When an atomic H overlayer on stepped Rh(211) (θ_H = 9.9 atoms/nm²) is calculated with rev-vdW-DF2 (remark: this method missed its lab check on pure metals), the mean adsorption energy per H atom (H taken from gaseous ½ H2, negative if exothermic) is -0.52 eV.